First-principles data

Compound	Symmetry	Theory	Heat of formation [eV/atom]
Tl2Cu7Sn2O12	#12	r2SCAN+U+rVV10	-1.03